We ran HSE06 on In$_{3}$Ga$_{5}$Al$_{2}$Sb$_{10}$ (#6) (remark: doubtful: it includes the strain energy of another functional's geometry) and found that its E$_{mix}$ (ref. Ga$_{4}$AlSb$_{5}$ and In$_{4}$AlSb$_{5}$, both Cm) is 7.724 meV atom⁻¹.